Simulation summary

Calculations on Be$_3$TeO$_6$ (space group R-3, #148) with DFT (r2SCAN) yield a magnetic moment of 0.00 μB per atom.
With r2SCAN+U, we obtain for Mn$_{17}$Fe$_{13}$O$_{40}$ (space group P-1, #2) a magnetic moment of 0.19 μB per atom.
Calculations on Rb$_2$TlP$_7$ (space group Cc, #9) with r2SCAN+rVV10 yield a magnetic moment of 0.00 μB per atom.
Calculations on Lu$_4$NiN$_3$ (space group P4mm, #99) with DFT (LDA) yield a magnetic moment of 0.00 μB per atom.
With DFT (r2SCAN), we obtain for Zr$_3$Se$_4$ (space group Cmmm, #65) a magnetic moment of 0.00 μB per atom.
Calculations on Ca$_3$MgTa$_2$N$_6$ (space group C2/m, #12) with DFT (r2SCAN) yield a magnetic moment of 0.00 μB per atom.
Calculations on KLiSn2Te3 (space group P63mc) with HSEsol yield a magnetic moment of 0.00 μB per atom.
Calculations on SbOF (antimony(III) oxide fluoride) (space group P4$_1$, #76) with DFT (r2SCAN) yield a magnetic moment of 0.00 μB per atom.